First-principles data

Q: What does HSE06 on r2SCAN geometries give for a Zn atom (bonded to 5 O; 3.07 Å from the defect) at interstitial H (charge +1; as a hydroxyl; nearest metals In at 2.7 Å, In at 2.7 Å, In at 2.9 Å, Zn at 3.1 Å and In at 3.1 Å) in amorphous In-Ga-Zn oxide (In:Ga:Zn = 10:1:1) (remark: such values missed their lab check; a learned potential made the glass)?
A: The ⁶⁷Zn quadrupole coupling constant (C_Q) is -29.8 MHz.

Task: estimate the HSE06 on r2SCAN+rVV10 geometries result for 2H-MoS2:I (P63/mmc, 6.25% S-site substitution, [I] = 2.3×10²¹ cm⁻³) (ordered uncharged dopants in a bulk layered crystal, r2SCAN+rVV10-optimized lattice of the undoped material, spin-orbit effects ignored) (remark: not checked against measurements; one dopant per cell can't show mixed charge states).
Answer: free electrons per dopant 1